Simulation summary

Meep, on r2SCAN+rVV10 with the gap of HSE06 run on calcium plumbate in Pbam finished: metalens zone efficiency at 532 nm = 33.4 %
Meep, on r2SCAN+rVV10 with the gap of HSE06 run on P2Te2O9 in Cc finished: metalens zone efficiency at 532 nm = 23.5 %
Meep, on r2SCAN with the gap of HSE06 run on GaTiTaO6 in P42nm finished: metalens zone efficiency at 532 nm = 45 %
Meep, on r2SCAN with the gap of HSE06 run on ordered Sr0.5Ca0.5TiO3 in Pmc2_1 finished: metalens zone efficiency at 532 nm = 43.9 %
Meep, on r2SCAN with the gap of HSE06 run on Ba4Hf3TiO12 in Amm2 finished: metalens zone efficiency at 532 nm = 30.1 %
Meep, on r2SCAN+rVV10 with the gap of HSE06 run on rubidium perrhenate in I4_1/a finished: metalens zone efficiency at 532 nm = 18.9 %
Meep, on r2SCAN+rVV10 with the gap of HSE06 run on β-barium orthotitanate finished: metalens zone efficiency at 532 nm = 23 %
Meep, on r2SCAN with the gap of HSE06 run on calcium tellurite in P2_1 finished: metalens zone efficiency at 532 nm = 18.9 %
Meep, on r2SCAN with the gap of HSE06 run on YTiSbO6 in P312 finished: metalens zone efficiency at 532 nm = 27.9 %
Meep, on r2SCAN with the gap of HSE06 run on KNa2BN2 in I4/mmm finished: metalens zone efficiency at 532 nm = 16.3 %
Meep, on r2SCAN with the gap of HSE06 run on Zn2SiO4-III in Pnma finished: metalens zone efficiency at 532 nm = 12.8 %
Meep, on r2SCAN+rVV10 with the gap of HSE06 run on BaSb2O(BO3)2 in P6_3/m finished: metalens zone efficiency at 532 nm = 38.2 %